DFT results

the reactant complex of the gas-phase protolysis RhCl3 + (CH3)3CNH2 → Rh((CH3)3CNH)Cl2 + HCl (singlet) was studied in ωB97X-D3(BJ), where its d(Rh–C) of the additional bond between the reactants equals 2.73 Å, its MBO of the extra Rh–C bond between the two reactants equals 0.14 and its Hirshfeld charge of the first reactant fragment equals -0.43 e.